Task: estimate the r2SCAN result for GaAl2P3 (space group P3m1) (-3.6% biaxial strain in the (0001) plane).
Answer: lowest zone-centre optic mode frequency (negative when imaginary) 85.66 1/cm, mean phonon thermal conductivity κph at a temperature of 300 K 55.41 W/(m K), κL perpendicular to c at room temperature 62.35 W/(m K), lattice thermal conductivity in the c direction at room temperature 41.53 W/(m K) and average lattice thermal conductivity of the isotopically pure crystal at room temperature 57.16 W/(m K)